Calculated properties

r²SCAN+rVV10 gives the 155Gd Mössbauer spectrum of MgGdRbTe3 (space group No. 63) a δ(Gd) relative to the SmPd3 source of 0.54 mm/s, a Gd quadrupole interaction eQV_zz of 3.05 mm/s, an EFG tensor eigenvalue Vzz for Gd of 6.94 ×10²¹ V/m² and an EFG asymmetry parameter η at the Gd site of 0.15.

r2SCAN predicts that the 155Gd Mössbauer spectrum of MoGd2Ba3O9 (space group No. 15) has a δ(Gd) relative to the SmPd3 source of 0.41 mm/s, a Gd quadrupole interaction eQV_zz of 0.98 mm/s, an EFG tensor eigenvalue Vzz for Gd of 2.23 ×10²¹ V/m² and an EFG asymmetry parameter η at the Gd site of 0.11.

r2SCAN predicts that the 155Gd Mössbauer spectrum of CrGdSO6 (space group No. 163) has a δ(Gd) relative to the SmPd3 source of 0.56 mm/s, a Gd quadrupole interaction eQV_zz of -6.45 mm/s, an EFG tensor eigenvalue Vzz for Gd of -14.7 ×10²¹ V/m² and an EFG asymmetry parameter η at the Gd site of 0.00.

r2SCAN gives the 155Gd Mössbauer spectrum of Ru3GdB2 (space group No. 191) a δ(Gd) relative to the SmPd3 source of 0.31 mm/s, a Gd quadrupole interaction eQV_zz of 11.85 mm/s, an EFG tensor eigenvalue Vzz for Gd of 26.9 ×10²¹ V/m² and an EFG asymmetry parameter η at the Gd site of 0.00.

r²SCAN+rVV10 gives the 155Gd Mössbauer spectrum of GdK3Br6 (space group No. 5) a δ(Gd) relative to the SmPd3 source of 0.53 mm/s, a Gd quadrupole interaction eQV_zz of -0.66 mm/s, an EFG tensor eigenvalue Vzz for Gd of -1.49 ×10²¹ V/m² and an EFG asymmetry parameter η at the Gd site of 0.02.

r2SCAN predicts that the 155Gd Mössbauer spectrum of GdNaAs2O7 (space group No. 5) has a δ(Gd) relative to the SmPd3 source of 0.52 mm/s, a Gd quadrupole interaction eQV_zz of 2.68 mm/s, an EFG tensor eigenvalue Vzz for Gd of 6.09 ×10²¹ V/m² and an EFG asymmetry parameter η at the Gd site of 0.27.

r2SCAN predicts that the 155Gd Mössbauer spectrum of Ni7GdO12 (space group No. 204) has a δ(Gd) relative to the SmPd3 source of 0.65 mm/s and a Gd quadrupole interaction eQV_zz of 0.00 mm/s.

r2SCAN predicts that the 155Gd Mössbauer spectrum of ScGdO3 (space group No. 167) has a δ(Gd) relative to the SmPd3 source of 0.59 mm/s, a Gd quadrupole interaction eQV_zz of 13.93 mm/s, an EFG tensor eigenvalue Vzz for Gd of 31.7 ×10²¹ V/m² and an EFG asymmetry parameter η at the Gd site of 0.00.

r²SCAN+rVV10 predicts that the 155Gd Mössbauer spectrum of CsGdSiS4 (space group P212121) has a δ(Gd) relative to the SmPd3 source of 0.56 mm/s, a Gd quadrupole interaction eQV_zz of -3.37 mm/s, an EFG tensor eigenvalue Vzz for Gd of -7.65 ×10²¹ V/m² and an EFG asymmetry parameter η at the Gd site of 0.81.

r²SCAN+rVV10 gives the 155Gd Mössbauer spectrum of ScGdBa3S6 (space group No. 167) a δ(Gd) relative to the SmPd3 source of 0.51 mm/s, a Gd quadrupole interaction eQV_zz of -8.41 mm/s, an EFG tensor eigenvalue Vzz for Gd of -19.1 ×10²¹ V/m² and an EFG asymmetry parameter η at the Gd site of 0.00.

r2SCAN predicts that the 155Gd Mössbauer spectrum of Gd2Pb2O7 (space group No. 227) has a δ(Gd) relative to the SmPd3 source of 0.59 mm/s, a Gd quadrupole interaction eQV_zz of -6.07 mm/s, an EFG tensor eigenvalue Vzz for Gd of -13.8 ×10²¹ V/m² and an EFG asymmetry parameter η at the Gd site of 0.00.

r2SCAN gives the 155Gd Mössbauer spectrum of GdCeS3 (space group No. 62) a δ(Gd) relative to the SmPd3 source of 0.55 mm/s, a Gd quadrupole interaction eQV_zz of -2.61 mm/s, an EFG tensor eigenvalue Vzz for Gd of -5.94 ×10²¹ V/m² and an EFG asymmetry parameter η at the Gd site of 0.74.

r2SCAN gives the 155Gd Mössbauer spectrum of BeIr2Gd2 (space group No. 71) a δ(Gd) relative to the SmPd3 source of 0.09 mm/s, a Gd quadrupole interaction eQV_zz of -6.11 mm/s, an EFG tensor eigenvalue Vzz for Gd of -13.9 ×10²¹ V/m² and an EFG asymmetry parameter η at the Gd site of 0.47.

r2SCAN gives the 155Gd Mössbauer spectrum of C15 Pt2Gd a δ(Gd) relative to the SmPd3 source of 0.24 mm/s and a Gd quadrupole interaction eQV_zz of 0.00 mm/s.

r2SCAN predicts that the 155Gd Mössbauer spectrum of Ba2GdTaO6 (space group Fm-3m) has a δ(Gd) relative to the SmPd3 source of 0.43 mm/s and a Gd quadrupole interaction eQV_zz of 0.00 mm/s.

r2SCAN predicts that the 155Gd Mössbauer spectrum of C15 Laves phase GdRu2 (space group Fd-3m) has a δ(Gd) relative to the SmPd3 source of 0.19 mm/s and a Gd quadrupole interaction eQV_zz of 0.00 mm/s.

r2SCAN predicts that the 155Gd Mössbauer spectrum of GdBaLiS3 (space group No. 63) has a δ(Gd) relative to the SmPd3 source of 0.50 mm/s, a Gd quadrupole interaction eQV_zz of 1.75 mm/s, an EFG tensor eigenvalue Vzz for Gd of 3.97 ×10²¹ V/m² and an EFG asymmetry parameter η at the Gd site of 0.53.

r²SCAN+rVV10 gives the 155Gd Mössbauer spectrum of ZnGdCsSe3 (space group No. 63) a δ(Gd) relative to the SmPd3 source of 0.51 mm/s, a Gd quadrupole interaction eQV_zz of 2.53 mm/s, an EFG tensor eigenvalue Vzz for Gd of 5.75 ×10²¹ V/m² and an EFG asymmetry parameter η at the Gd site of 0.27.

r2SCAN predicts that the 155Gd Mössbauer spectrum of Cu2YGdO2S2 (space group No. 99) has a δ(Gd) relative to the SmPd3 source of 0.51 mm/s, a Gd quadrupole interaction eQV_zz of 4.87 mm/s, an EFG tensor eigenvalue Vzz for Gd of 11.1 ×10²¹ V/m² and an EFG asymmetry parameter η at the Gd site of 0.00.

r²SCAN+rVV10 predicts that the 155Gd Mössbauer spectrum of CrGdI6 (space group No. 5) has a δ(Gd) relative to the SmPd3 source of 0.51 mm/s, a Gd quadrupole interaction eQV_zz of 1.31 mm/s, an EFG tensor eigenvalue Vzz for Gd of 2.98 ×10²¹ V/m² and an EFG asymmetry parameter η at the Gd site of 0.40.

r2SCAN gives the 155Gd Mössbauer spectrum of AmGd6O12 (space group No. 148) a δ(Gd) relative to the SmPd3 source of 0.53 mm/s, a Gd quadrupole interaction eQV_zz of -9.35 mm/s, an EFG tensor eigenvalue Vzz for Gd of -21.2 ×10²¹ V/m² and an EFG asymmetry parameter η at the Gd site of 0.41.

r2SCAN predicts that the 155Gd Mössbauer spectrum of Ta3GdO9 (space group No. 12) has a δ(Gd) relative to the SmPd3 source of 0.61 mm/s, a Gd quadrupole interaction eQV_zz of 7.54 mm/s, an EFG tensor eigenvalue Vzz for Gd of 17.1 ×10²¹ V/m² and an EFG asymmetry parameter η at the Gd site of 0.46.

r2SCAN gives the 155Gd Mössbauer spectrum of KGdP2O7·2H2O (space group P21/c) a δ(Gd) relative to the SmPd3 source of 0.56 mm/s, a Gd quadrupole interaction eQV_zz of 3.30 mm/s, an EFG tensor eigenvalue Vzz for Gd of 7.49 ×10²¹ V/m² and an EFG asymmetry parameter η at the Gd site of 0.33.

r2SCAN predicts that the 155Gd Mössbauer spectrum of Sr2GdCu2GaO7 (space group Ima2) has a δ(Gd) relative to the SmPd3 source of 0.56 mm/s, a Gd quadrupole interaction eQV_zz of -2.91 mm/s, an EFG tensor eigenvalue Vzz for Gd of -6.60 ×10²¹ V/m² and an EFG asymmetry parameter η at the Gd site of 0.18.